Simulation summary

Within r2SCAN meta-GGA, K2CrH5 (space group P4/mmm) is found to have a m*_DOS (electrons) of 2.5 m_e, a Nc at room temperature of 1e+20 cm^-3, a separation between the lowest conduction band and the next one of the same spin of 0.88 eV, a hole effective mass of 39 m_e, a hole DOS mass mdh of 17 m_e and an effective density of states in the valence band at room temperature of 1.7e+21 cm^-3.
Within r2SCAN meta-GGA, ZrHfC2 (space group R-3m) is found to have a lightness (L*) of 72, a CIELAB a* (+ red, − green) of 1, a b* coordinate in CIELAB colour space of 5 and a colour coordinate C* (CIELAB) of 5.
BaAg2Au2 (space group I4/mmm) was studied in r2SCAN meta-GGA, where its mean atoms-in-molecules (AIM) charge on Ba equals 1.37 e, its mean atoms-in-molecules (AIM) charge on Ag equals -0.02 e and its mean atoms-in-molecules (AIM) charge on Au equals -0.67 e.
InY2Ca (space group P4/mmm) was studied in r2SCAN meta-GGA, where its volume equals 30 Å3/atom.
Within r2SCAN+U, VOF2 (space group C2) is found to have an elastic stiffness C46 of -12.4 GPa.
Within r2SCAN+U, RbMnCmWO6 (space group P21) is found to have a site-projected magnetic moment of Mn of -4.06 μ_B, a μCm of 6.38 μ_B and a site-projected magnetic moment of W of -0.04 μ_B.
C32H28Br2N8O2 (space group P-1) was studied in r2SCAN+rVV10, where its energy separation between the two highest valence bands equals 0.00 eV.
Within r2SCAN meta-GGA, CdBa2TeO6 (space group R-3) is found to have a closest Te–O contact distance of 1.93 Å, a closest Cd–O contact distance of 2.26 Å and a closest Ba–O contact distance of 2.85 Å.